Calculated properties

ML-MoS2 with a substitutional F density of 1.4 nm⁻² on S sites, 1.40 nm² cell; r2SCAN+rVV10; shift of the vacuum level from the unmodified surface (against the potential deep in the slab): 0.07 eV
hydroxylated α-cristobalite SiO2(101) (4.9 single silanols/nm²) after adsorption of 0.6 HF/nm², 1.63 nm² cell; r2SCAN+rVV10; shift of the vacuum level from the unmodified surface (against the potential deep in the slab): 0.16 eV
pristine monoclinic ZrO2(-111) slab after swapping 3.0 O atoms per nm² for 2 F atoms each, 1.33 nm² cell; rev-vdW-DF2//r2SCAN+rVV10; shift of the vacuum level from the unmodified surface (against the potential deep in the slab): 0.54 eV
originally adsorbate-free (111) facet of bixbyite In2O3 after an uptake of 1.7 HF per nm², 1.78 nm² cell; rev-vdW-DF2//r2SCAN+rVV10; shift of the vacuum level from the unmodified surface (against the potential deep in the slab): -0.32 eV
initially bare AlN(10-10) after substitution of 4.3 N per nm², each by 3 Br, 0.93 nm² cell; rev-vdW-DF2//r2SCAN+rVV10 (remark: a rebuilt layer, which a real surface needn't reach); shift of the vacuum level from the unmodified surface (against the potential deep in the slab): 2.33 eV
initially clean β-Si3N4(10-10) with 1.5 N/nm² replaced by Cl (3 Cl per N), 1.32 nm² cell; r2SCAN+rVV10 (remark: a rebuilt layer, which a real surface needn't reach); shift of the vacuum level from the unmodified surface (against the potential deep in the slab): -0.08 eV
H-passivated Si(111) (one H per top Si atom) in which 7.8 H/nm² have been swapped for I, 1.15 nm² cell; rev-vdW-DF2//r2SCAN+rVV10 (remark: r2SCAN+rVV10 missed its lab check on level shifts); shift of the vacuum level from the unmodified surface (against the potential deep in the slab): 0.27 eV
rearranged form of bare β-Ga2O3(010), after replacing 10.2 O per nm² by S, 1.37 nm² cell; rev-vdW-DF2//r2SCAN+rVV10 (remark: a rebuilt layer, which a real surface needn't reach); shift of the vacuum level from the unmodified surface (against the potential deep in the slab): -0.44 eV